Simulation summary

compound; space group; case; method; remark; result; experimental value
Nb15TcC16; I4mm; -; DFT (r2SCAN); -; "ρ 7.69 g/cm³; energy above the convex hull of competing phases 158 meV atom⁻¹; cohesive energy E_c 7.47 eV per atom; electronic DOS g(E_F) 0.36 per eV per atom"; -
niobium(V) oxide; C2/c, monoclinic; -; the study of doping limits (r²SCAN, against HSE06's band edges); -; p-type dopability limit above the valence band edge 1.69 eV; -
BiAs₃O₆; P2₁, monoclinic; -; hybrid DFT (HSE06); -; volume per atom 18.5 Å^3/atom; -
Co₄Ge₃As; P1̄, triclinic; -; DFT (r2SCAN); -; "ρ 8.42 g/cm³; energy above the convex hull of competing phases 16 meV atom⁻¹; cohesive energy E_c 4.30 eV per atom; electronic DOS g(E_F) 0.16 per eV per atom"; -
Sr7LaMn8Se8O48; P1; -; r²SCAN+U; the magnetic order is undecided; "site magnetic moment (max.) 3.29 μ_B; magnetization 0.01 T; energy advantage of parallel spin alignment over the best alternative arrangement -1 meV per magnetic atom"; -
Ag₄(SO₄)Te; P2₁3, cubic; -; DFT (r2SCAN); -; "ρ 6.51 g/cm³; cohesive energy E_c 3.56 eV per atom"; -
MnC₂H₃PO₆·2H₂O(021) surface; P2₁/c, monoclinic; -; r²SCAN+U+rVV10; -; surface formation energy 0.48 J/m2; -
Au2Ti7N6; P-3m1; (0001) surface; DFT (r2SCAN); -; surface formation energy 0.99 J/m2; -
Cu2W2O7; P-1; -; hybrid DFT (HSE06); -; calculated smallest direct gap 2.36 eV; -
tricopper antimonide; P2₁/c, monoclinic; -; DFT (r2SCAN); -; E_form 0.07 eV per atom; Cu3Sb (phase not stated): formation enthalpy = -2.5 kcal/mol, or -0.0271 eV/atom (298 K)
B-Ta2O5; C2/c; (100) surface; DFT (r2SCAN); -; adsorption energy of intact H₂ (r²SCAN) -0.13 eV; -
Na₃Sc₂V₃O₁₂ garnet; -; neutral oxygen vacancy defect, O-rich; r²SCAN+U; -; energy of formation 5.44 eV; -
Ti₃GaAlC₂; P3m1, trigonal; -; DFT (r2SCAN); -; E_form -0.73 eV per atom; -
potassium osmate; I4/mmm, tetragonal; -; DFT (r2SCAN); the magnetic order is undecided; "site magnetic moment (max.) 0.44 μ_B; magnetization 0.15 T; absolute spin polarisation at the Fermi level 73 %; energy advantage of parallel spin alignment over the best alternative arrangement 0.0 meV per magnetic atom"; -
Ca₃V₂H₄Si₂O₈; I4₁/acd, tetragonal; -; hybrid DFT (HSE06); -; calculated smallest direct gap 3.47 eV; -
Mo₂N₃; Cmcm, orthorhombic; -; DFT (PBEsol); -; volume per atom 10.6 Å^3/atom; -
Pd₄Au₂Hg₂Sb(061) surface; Cmmm, orthorhombic; -; DFT (r2SCAN); -; surface formation energy 0.78 J/m2; -
CsTa₃O₆; R3̄, rhombohedral; -; r²SCAN+rVV10; -; bulk modulus K 88 GPa; -
Na₂LiSi₂B₆; P3̄m1, trigonal; -; hybrid DFT (HSE06); -; calculated band gap 1.89 eV; -
Y5Ag2Sb2; Cmce; (001) surface; r²SCAN+rVV10; perhaps lowered by a distortion; surface formation energy 1.12 J/m2; -
LiTaO₂; P6₃/mmc, hexagonal; -; HSEsol; -; E_form -2.56 eV per atom; -
LiBaInS₃; Imm2, orthorhombic; -; r²SCAN+rVV10; -; volume per atom 23.4 Å^3/atom; -
Co₃Ir₈Ge₄; P4/mmm, tetragonal; -; DFT (r2SCAN); -; volume per atom 13.9 Å^3/atom; -
IrSbS; Pca2₁, orthorhombic; -; the study of doping limits (r²SCAN+rVV10, against HSE06's band edges); -; "p-type dopability limit above the valence band edge -0.43 eV; E_C − E_F at the n-type doping limit -0.72 eV; larger of the n-type and p-type doping limits -0.43 eV"; -